| formula | system | theory | remark | result |
|---|---|---|---|---|
| near-interface V_O in a HfO2/SiO2/Si(001) heterostructure | 2.6 Å into the amorphous SiO2 from interface 3, the second interface of SiO2 with HfO2, at a site bonded to 1 Hf + 1 Si, Fermi level at the VBM of Si, against O2 molecules | r2SCAN meta-GGA | one site in one model; not checked against measurements | formation energy (charge +2) 6.31 eV; formation energy (charge +1) 6.28 eV; formation energy (charge 0) 6.45 eV |
| chlorine interstitial defect in a-In-Zn-O, In/Zn = 2/1 | where at net charge -1 it sits as a chloride ion forming a 2.60 Å Cl–Zn bond plus 2.62 Å and 2.86 Å Cl–In bonds, electron chemical potential at the CBM, referred to (1/2)Cl2 | HSE06 hybrid DFT | a learned potential made the glass; not checked against measurements; one site in one model; includes a lasting rearrangement of the glass | formation energy (charge -1) -0.98 eV |
| Ru(CCHCHCHCH)(C2H5)(CO)2 (with cyclic CCHCHCHCH) adsorbed on the Ru(10-11) slab | - | rev-vdW-DF2 | this method missed its lab check; a ligand is bound by another atom than usual; a pose with a barely broken bond is lower; some starts fell apart, so it may be short-lived | formation energy (against Ru(s), CH4(g), H2O(g) and H2(g)) 7.10 eV |
| C_Si near the interface of SiO2 with the polar (0001) and (000-1) faces of 4H-SiC | 0.8 Å into the 4H-SiC from interface 1, the Si face, (0001), of 4H-SiC against SiO2, at a site bonded to 3 C + 1 O, Fermi level at the VBM of 4H-SiC, against graphite and Si | HSE06 hybrid DFT | one site in one model; includes a wider rearrangement of the stack; not checked against measurements | formation energy (charge +2) 3.81 eV |
| one added water molecule (whole or as two hydroxyls) in amorphous In-Ga-Zn oxide (In:Ga:Zn = 2:1:1) | at a site beside a void where it rests at charge 0 as two hydroxyls, with O bonded to In at 2.14 Å, In at 2.14 Å, and O bonded to Zn at 2.06 Å, In at 2.12 Å, Fermi level at the conduction band minimum, against water vapour | HSE06 hybrid DFT | a learned potential made the glass; not checked against measurements, and a related check on crystals missed; without dispersion; one site in one model | formation energy (charge 0) -0.84 eV |
| fluorine interstitial defect in a-Ga-Zn-O, Ga/Zn = 5/1 | fluoride site in the -1 state, F bound to 2 Ga (1.96, 2.00 Å), EF at the CB edge, ref. ½F2 | DD-PBE0 | a learned potential made the glass; not checked against measurements; one site in one model | formation energy (charge -1) -4.19 eV |
| AlH(CH3)* on RuAl(100) (Al-terminated) with 22.3 Ru per nm² pre-adsorbed | lateral cell area: 1.07 nm² | r2SCAN+rVV10//rev-vdW-DF2 | the same calculation in rev-vdW-DF2 missed its lab check on clean surfaces; a bond is so stretched that an adsorbate may be little more than its pieces; the program warned about an electronic state; the layer is metastable | formation energy (against Al(s) and CH4(g)) -2.74 eV; change in adsorption energy from the clean surface (positive if weaker) -2.96 eV |
| (O2)_i in amorphous In–Ga–Zn–O (In:Ga:Zn = 10:1:1) | EF at the conduction band minimum, O2 gas reservoir, average for sites adjoining voids | HISS | a learned potential made the glass; not checked against measurements, and a related check on crystals missed; without dispersion | formation energy (charge 0) 1.17 eV; formation energy (charge -1) 0.30 eV; formation energy (charge -2) -0.56 eV |
| a-InGaZnO (In:Ga:Zn = 2:2:1) with one O atom replaced by N | O site with Ga–O = 1.86 Å and In–O = 2.09, 2.23 Å before defect formation, EF = E_CBM, chemical potentials from ½N2 and ½O2 | DD-PBE0 | a learned potential made the glass; not checked against measurements, and a related check on crystals missed; a single hole may be bound too weakly; one site in one model | formation energy (charge 0) 4.49 eV |
| N_O in a-InGaZnO4 (cooling rate 3 K/ps) | where the host O had bonds of 1.97 Å to Zn and 2.10, 2.27 and 2.45 Å to In, Fermi level at the bottom of the conduction band, with respect to 1/2 N2 and 1/2 O2 | r2SCAN meta-GGA | a learned potential made the glass; not checked against measurements, and a related check on crystals missed; a single hole may be bound too weakly; one site in one model | formation energy (charge 0) 4.49 eV |
| CCHCHCC/Mo(111) | - | r2SCAN+rVV10//rev-vdW-DF2 | the same calculation in rev-vdW-DF2 missed its lab check | formation energy (against CH4(g) and H2(g)) 4.87 eV |
| SiClI2 adsorbed on Si-terminated Mo3Si(110) | - | rev-vdW-DF2 | this method missed its lab check | formation energy (against HCl(g), SiH4(g), HI(g) and H2(g)) -4.32 eV |
| CH3CH2CH adsorbed on Ru/Si-terminated CsCl-type RuSi(110) | - | RPBE//rev-vdW-DF2 | the same calculation in rev-vdW-DF2 missed its lab check | formation energy (against CH4(g) and H2(g)) 3.46 eV |
| V_O containing one H in amorphous In_1Ga_1Zn_2O_x | mean over sites, EF = E_CBM, vs. ½O2 and ½H2 | HSE06 (relaxed in HSE06) | a learned potential made the glass; not checked against measurements | formation energy (charge +1) 3.23 eV |
| RhH(CO)/Rh(111) | - | optB88-vdW//rev-vdW-DF2 | the same calculation in rev-vdW-DF2 missed its lab check | formation energy (against Rh(s), CH4(g), H2O(g) and H2(g)) 1.48 eV |
| SiH2N(CH3)2 adsorbed on Si-terminated TaSi2(10-12) | - | rev-vdW-DF2 | this method missed its lab check | formation energy (against CH4(g), NH3(g), SiH4(g) and H2(g)) -0.11 eV |